formula & space group & case & method & remark & result \\
\hline
C$_{3}$H$_{3}$FN$_{2}$O$_{3}$ & P2$_{1}$/m & - & rVV10 & - & bulk modulus 12 GPa \\
VSnS$_{3}$Se & Ima2 & - & DFT (PBEsol) & - & density of states within about 0.4 eV of the Fermi level 0.513 states/eV per atom; spin polarisation near the Fermi level 29.58 %; shear modulus (Hill average) 21.84 GPa; Young's modulus (Hill average) 54.78 GPa; largest spin moment on one atom 0.769 μB; Poisson's ratio (Hill average) 0.254 \\
C$_{4}$H$_{10}$N$_{4}$S$_{2}$ & P$\bar{1}$ & at 4 GPa & rVV10 & doubtful & electron effective mass 2.25 electron masses \\
HfTi$_{2}$PtSe$_{8}$ & P2/m & - & rev-vdW-DF2 & - & density of states within about 0.4 eV of the Fermi level 0.366 states/eV per atom \\